Calculated properties

formula  case  functional  remark  result
methylated a-SiO2 representing SiOCH, with surface densities of 2.8 nm⁻² for Si-CH3 and 1.4 nm⁻² for OH  reaction [C4H10O3Si]H* + RuO4 → [C4H10O3Si]ORuO2(OH)* at a full inhibitor layer of butyltrihydroxysilane (bound by Si(nBu)(OH)3 → SiC4H11O3* + H*; 2.8 per nm²), 1.45 nm² supercell  r2SCAN+rVV10  an unconfirmed saddle; one patch of a glass that a learned potential made; the slab may have a lower form  Bader charge of the reacting C atom at the transition state -0.77 e; Bader charge of the reacting H atom at the transition state 0.39 e
low-density non-crystalline InGaZnO4 (mass density 5.53 g/cm³)  O atom (bonded to 2 In, 1 Ga and 1 Zn; 3.82 Å from the defect) at interstitial H (charge -1; as H on metal; nearest metals Ga at 1.6 Å, In at 2.5 Å, In at 2.5 Å, Zn at 2.6 Å and Ga at 2.6 Å)  LAK on r2SCAN geometries  such values missed their lab check; a learned potential made the glass; usually not the lowest form at this charge  ¹⁷O NMR quadrupolar coupling parameter C_Q -2.67 MHz
CO2 adsorbed on Mo(110) with an O precoverage of 10.7 nm⁻²  surface cell area 1.12 nm²  r2SCAN+rVV10//rev-vdW-DF2  the same calculation in rev-vdW-DF2 missed its lab check on clean surfaces; the layer has a lower arrangement that the search missed  adsorption energy E_ads (negative = bound) -0.57 eV; E_ads − E_ads(clean surface), positive if weaker 1.20 eV
the reaction RuCl2(CO)3* → RuCl2(CO)2* + CO* on Al-terminated RuAl(100)  -  harmonic transition-state theory on RPBE//rev-vdW-DF2  it probably has a faster way to split  log10 of the forward rate constant in s⁻¹ at 200 °C 0.4; log10 of the forward rate constant in s⁻¹ at 300 °C 2.4; log10 of the forward rate constant in s⁻¹ at 400 °C 3.7; log10 of the reverse rate constant in s⁻¹ at 300 °C, per site at unit coverages 3.5; log10 of the probability of reaction per surface impingement from the gas at 300 °C 0.0